Simulation summary

[HSE06] B-for-Si substitution at the interface of an Ti(0001) film on 4H-SiC(0001), 3.05×10¹⁴ per cm² (remark: a lone dopant may differ; an idealized interface; the same calculation in r2SCAN failed its lab check on Si and Ge): shift of the electron barrier (doped less clean) = 0.03 eV
[r2SCAN] interfacial Al occupying an Ge-or-Si site in the NiSi0.5Ge0.5(010)/Si0.5Ge0.5(001) contact, 1.62×10¹⁴ per cm² (remark: the Fermi level reaches a band edge; an idealized interface; this method failed its lab check): shift of the electron barrier (doped less clean) = 0.02 eV